First-principles data

Crystal; Symmetry; System; Method; Result
ZrSi2O6; C2/c, No. 15; -; DFT (r2SCAN); "modulus of rigidity (G) 52 GPa; elastic modulus (E) 130 GPa"
Hf5Zr20C25O; I4, No. 79; spin polarisation off; DFT (r2SCAN); formation energy -1.02 eV per atom
alpha-lithium boron nitride; -; -; r2SCAN+rVV10; "self-trapped hole level depth 1.13 eV; self-trapping energy of the hole polaron 0.26 eV"
Ti2AgBe2; P4/mbm, No. 127; (110) surface; DFT (r2SCAN); E_vac − E_F 3.84 eV